corundum-type In2O3 (space group R-3c), (0001) surface, 9.7 Å film / DFT-PBEsol / VBM depth below vacuum 6.58 eV [expt.: In2O3 (Ia-3): ionisation energy = 8.15 eV]
CdHgTe2 (space group P3m1), (11-20) surface, 9.1 Å film / DFT (LDA) / VBM depth below vacuum 5.36 eV
InGa2AsSb2 (space group P3m1), (11-20) surface, 4.4 Å film / r²SCAN+D4 / VBM depth below vacuum 5.22 eV
PbSnS2 (space group C2/m), (100) surface, 20.6 Å film / DFT-PBE / VBM depth below vacuum 4.34 eV